Calculated properties

## monoclinic HfO₂ [P2₁/c, #14], silver at the hafnium position (Ag_Hf), charge 0, spin 1/2, about C1 symmetry, nucleus: Hf with 7 O at 2.04 to 2.25 Å, 3.48 Å from the atom with the most spin
PBEsol on HSE06 geometries results
remark: the isotropic part lacks core polarization
isotropic hyperfine coupling constant of ¹⁷⁷Hf: -6.81 MHz
dipolar ¹⁷⁷Hf hyperfine coupling constant T (A∥ = a_iso + 2T): 0.37 MHz

## ordered Hf₀.₅Zr₀.₅O₂ [Pc, #7], aluminum–aluminum complex (Al_Zr–Al_Zr), polar orthorhombic phase, Hf and Zr in alternate (001) planes, charge -1, spin 1/2, about C1 symmetry, nucleus: Hf with 7 O at 2.06 to 2.33 Å, 3.48 Å from the atom with the most spin
DD-PBE0 on HSE06 geometries results
remark: this charge is never the stable one; the isotropic part lacks core polarization
isotropic hyperfine coupling constant of ¹⁷⁷Hf: -4.73 MHz
dipolar ¹⁷⁷Hf hyperfine coupling constant T (A∥ = a_iso + 2T): 0.29 MHz